Calculated properties

Formula  Symmetry  System  Method  Average distance from each atom to its closest neighbor [Å]  Distance from tin to the closest atom in its first coordination shell [Å]  Maximum first-shell Sn–neighbour separation r_max [Å]
trigonal SnSiGe2  P3m1  +4.5% uniaxial strain along [1-100], other dimensions held  r²SCAN  2.497  2.609  2.678